Simulation summary

ordered ZnS0.4Te0.6 (R3m, No. 160)
functional: r2SCAN
computed band gap: 0.8 eV

Re3S3SeTe2 (Cm, No. 8)
functional: PBEsol
computed band gap: 0.0 eV

ordered Sn0.2Ge0.4Si0.4 (Imm2, No. 44)
functional: r2SCAN
computed band gap: 0.2 eV

Li2BaP2 (I4/mmm, No. 139)
functional: HSE06
computed band gap: 0.8 eV

TiNbZn2 (P4/mmm, No. 123), under uniaxial strain of +2% in the [100] direction, other dimensions fixed
functional: PBEsol+SOC
computed band gap: 0.0 eV

PbCdSn2Se4 (C2/m, No. 12)
functional: HISS+SOC
computed band gap: 0.6 eV

CaOsRuO6 (P312, No. 149)
functional: B3LYP
remark: doubtful
computed band gap: 1.7 eV

Ba2Tl2O5 (Ima2, No. 46), +2.4% (001) biaxial strain, out-of-plane dimension fixed
functional: HSE06
computed band gap: 0.0 eV

KAlH2 (Cmcm, No. 63)
functional: HSE06
computed band gap: 1.8 eV

MnBeZn2O4 (I-42m, No. 121), keeping the MgBeZn2O4 lattice
functional: MS0
computed band gap: 0.5 eV

Cu4AgIn (C2/m, No. 12), keeping the Au4AgIn lattice
functional: rev-vdW-DF2
computed band gap: 0.0 eV

MgS2 (Pa-3, No. 205), (001) plane strained biaxially by -2%
functional: HSE06
computed band gap: 3.6 eV

La2CCl2 (P-3m1, No. 164)
functional: r2SCAN+SOC
computed band gap: 0.7 eV

BaCaAg2Sn2 (Imm2, No. 44), (100) plane strained biaxially by -0.75%
functional: r2SCAN
computed band gap: 0.0 eV

Mg2ZnN2 (I4/mmm, No. 139), uniaxial strain ∥ [100]: +1%
functional: PBE0-1/3
computed band gap: 2.6 eV

CaWF6 (P312, No. 149), keeping the SrWF6 lattice
functional: HSE06
computed band gap: 0.0 eV

zinc-blende CdSe (F-43m)
functional: HSE06
computed band gap: 1.5 eV
experiment: band gap 1.67 eV (zincblende)

ScCu5 (F-43m, No. 216)
functional: HSE06
computed band gap: 0.0 eV

Al5N2P2Sb (R3m), +1.5% uniaxial strain along [11-20]
functional: HSE06
computed band gap: 0.0 eV

TiNi2Al (P63/mmc)
functional: PBEsol
computed band gap: 0.0 eV
experiment: TiNi2Al (Heusler, Fm-3m): band gap 0 eV (a metal, no gap)

PbBiVO5 (P-1, No. 2), uniaxial strain ∥ [001]: -1.5%
functional: r2SCAN
computed band gap: 3.1 eV

TiRuFeGe (F-43m), +1.5% uniaxial strain along [001]
functional: HISS
computed band gap: 1.7 eV

MgCuSi (P4/nmm, No. 129)
functional: M06-SX
computed band gap: 0.0 eV

TiTaC (R3m)
functional: PBEsol+DMFT
computed band gap: 0.0 eV

Au2SbAsS4 (P1, No. 1), (010) plane strained biaxially by -3%
functional: PBEsol
computed band gap: 0.7 eV

Zr2VSi2 (P4/mbm, No. 127)
functional: AM05+SOC
computed band gap: 0.0 eV

Na2ScSbS4 (P2/m, No. 10)
functional: DD-r2SCANH
computed band gap: 2.4 eV

HgZnS2 (P3m1)
functional: r2SCAN
computed band gap: 0.7 eV

La2Sc3In2N7 (R3m, No. 160)
functional: RS-DDH+SOC
computed band gap: 1.2 eV

SrCaSb (I4/mmm), at 6 GPa
functional: PBEsol
computed band gap: 0.0 eV

HgGa4Sb4Te (R3m, No. 160), uniaxial strain ∥ [11-20]: +1%
functional: B3PW91
computed band gap: 0.6 eV

Ag2RbPS4 (I-42m)
functional: r2SCAN
computed band gap: 1.6 eV